Ge5Si3 (P3m1), +2.4% biaxial strain in the (0001) plane, other dimensions held | GFN1-xTB (tight binding) | energy relative to the unstrained cell: 13.94 meV/atom | mean in-plane stress, positive in tension: 3.692 GPa
monoclinic MgZnCl4 (C2/m), (100) in-plane biaxial strain of +0.8% | PBE+D3(BJ) | energy relative to the unstrained cell: 0.779 meV/atom | mean in-plane stress, positive in tension: 0.708 GPa
ZrTiTe4, 2D sheet, both in-plane lattice constants changed by -1.5% | DFT-PBEsol | energy relative to the unstrained cell: 4.300 meV/atom | mean in-plane stress, positive in tension: -0.864 N/m
tetragonal Ca3Cu2O4Cl2 (I4/mmm), [001] axis strained by +2.4%, remaining dimensions unchanged | PET-OMat-S (machine-learned potential) | energy relative to the unstrained cell: 0.874 meV/atom | uniaxial stress, positive in tension: 0.742 GPa
trigonal In2B5AlN8 (P3m1), (0001) in-plane biaxial strain of -1% | MACE-MPA-0 (machine-learned potential) | energy relative to the unstrained cell: 1.760 meV/atom | mean in-plane stress, positive in tension: -3.222 GPa
Sb2Se2Te, 2D sheet, both in-plane lattice constants changed by +3% | PET-OMAD-S (machine-learned potential) | energy relative to the unstrained cell: 9.979 meV/atom | mean in-plane stress, positive in tension: 1.740 N/m
triclinic Li2W2O7 (lithium ditungstate) (P-1), (001) in-plane biaxial strain of -2% | DFT-PBEsol | energy relative to the unstrained cell: 4.190 meV/atom | mean in-plane stress, positive in tension: -2.319 GPa
rock-salt strontium monotelluride, (111) in-plane biaxial strain of -2.4% | CHGNet 0.3.0 (machine-learned potential) | energy relative to the unstrained cell: 2.806 meV/atom | mean in-plane stress, positive in tension: -0.564 GPa
rhombohedral Al2NP (R3m), (11-20) in-plane biaxial strain of -1% | DFT-PBEsol | energy relative to the unstrained cell: 2.172 meV/atom | mean in-plane stress, positive in tension: -2.439 GPa
cubic Ta3NbC4 (Pm-3m), +2.4% biaxial (001) strain at constant perpendicular cell length | SevenNet-l3i5 (machine-learned potential) | energy relative to the unstrained cell: 30.30 meV/atom | mean in-plane stress, positive in tension: 16.98 GPa
hexagonal SrIn2P2 (P6_3/mmc), ε_[0001] = -1.5%, uniaxial | DFT-PBEsol | energy relative to the unstrained cell: 1.676 meV/atom | uniaxial stress, positive in tension: -1.357 GPa
monoclinic PdNiGe2 (P2_1/m), (010) in-plane biaxial strain of -3% | CHGNet 0.3.0 (machine-learned potential) | energy relative to the unstrained cell: 5.480 meV/atom | mean in-plane stress, positive in tension: -1.720 GPa